First-principles data

Calculations on the gas-phase dissociative electron attachment e⁻ + SiMe3(hfac) → SiMe2(hfac)⁻ + CH3 (hfac: hexafluoroacetylacetonato) with r²SCAN-D4//ωB97X-D3(BJ) (remark: not checked against measurements) yield a thermodynamic threshold energy at 0 K of -0.41 eV.